Simulation summary

r²SCAN gives a randomly mixed alloy of CuInxSc1−xO2 (x = 0.233) (R-3m) an alloy formation energy relative to the end members of 10.8 meV/atom, a symmetric Margules parameter W of 0.242 eV per shared site, a D_calc of 5.03 g/cc and an excess volume relative to Vegard's law of 0.2 %.